BaUCl6 (R-3)
functional: r2SCAN+U
effective density of states in the valence band at 300 K: 1e+21 cm^-3
VB1–VB2 splitting in the spin channel of the VBM: 0.04 eV
splitting between the highest spin-up and highest spin-down valence states: 1.43 eV

Na2CrH2F8 (C2/m, No. 12)
functional: r2SCAN+U
effective density of states in the valence band at 300 K: 1e+21 cm^-3
VB1–VB2 splitting in the spin channel of the VBM: 0.01 eV
splitting between the highest spin-up and highest spin-down valence states: 1.48 eV

Tl3PaV2Te6 (C2/m)
functional: r2SCAN+rVV10
effective density of states in the valence band at 300 K: 2.1e+20 cm^-3
VB1–VB2 splitting in the spin channel of the VBM: 0.05 eV
splitting between the highest spin-up and highest spin-down valence states: 0.09 eV

RbTlNpBr6 (P-31c, No. 163)
functional: r2SCAN+rVV10
effective density of states in the valence band at 300 K: 4.8e+20 cm^-3
VB1–VB2 splitting in the spin channel of the VBM: 0.00 eV
splitting between the highest spin-up and highest spin-down valence states: 0.17 eV

CoAl4B2O10 (P21/c, No. 14)
functional: r2SCAN+U
effective density of states in the valence band at 300 K: 5.5e+20 cm^-3
VB1–VB2 splitting in the spin channel of the VBM: 0.00 eV
splitting between the highest spin-up and highest spin-down valence states: 0.27 eV

Na9FeMo6O24 (R-3)
functional: r2SCAN+U
effective density of states in the valence band at 300 K: 7.9e+20 cm^-3
VB1–VB2 splitting in the spin channel of the VBM: 0.00 eV
splitting between the highest spin-up and highest spin-down valence states: 0.23 eV

NiFe2Br6Cl2 (P-3, No. 147)
functional: r2SCAN+U+rVV10
effective density of states in the valence band at 300 K: 1.3e+20 cm^-3
VB1–VB2 splitting in the spin channel of the VBM: 0.00 eV
splitting between the highest spin-up and highest spin-down valence states: 0.17 eV

RbCoCrF6 (C2/m, No. 12)
functional: r2SCAN+U
effective density of states in the valence band at 300 K: 1.5e+21 cm^-3
VB1–VB2 splitting in the spin channel of the VBM: 0.00 eV
splitting between the highest spin-up and highest spin-down valence states: 0.45 eV